DFT results

r2SCAN predicts that an added argon atom in amorphous Ta4N5 (in one cell, at the highest saddle of the easiest endless path, with nearby atoms Ta 2.48, Ta 2.49, N 2.59, Ta 2.62, N 2.65, N 2.71 Å away) (remark: a learned potential made the glass; no mode is imaginary here, as the unstable one also moves the host) has an argon vibrational wavenumber in the fixed host (lowest of three modes) of 161 cm-1, an intermediate of the three vibrational eigenfrequencies of the Ar atom in a static host of 258 cm-1 and an Ar vibrational frequency (frozen host, highest of three modes) of 336 cm-1.